First-principles data

Formula; Case; Functional; Remark; Initial-state chemical shift of the O 1s binding energy from its mean in the defect-free film [eV]; Initial-state chemical shift of the O 1s XPS binding energy from the same atom's defect-free value [eV]
amorphous InGaZnO4 (cooled at 270 K/ps); "O atom (bonded to 3 In; 2.77 Å from the defect) at an O vacancy holding two H (charge +2; as one H on metal and a hydroxyl; the missing O was bonded to 2 In and 2 Zn; nearest metals Zn at 1.7 Å, Zn at 1.9 Å, In at 2.9 Å, In at 3.4 Å and Ga at 3.5 Å)"; r²SCAN; "not checked against measurements; a learned potential made the glass; includes a lasting rearrangement of the glass; without the cell's charged background, about 0.2 eV higher per unit of positive charge; with the core hole its sign may differ"; -0.73; -0.13